| compound | method | remark | thermodynamic energy threshold E_thr at 0 K [eV] |
|---|---|---|---|
| the gas-phase dissociative electron attachment e⁻ + GaH2(OEt) → GaH2⁻ + OEt | r²SCAN-D4//ωB97X-D3(BJ) | not checked against measurements; a structure keeps a stray imaginary mode | 2.68 |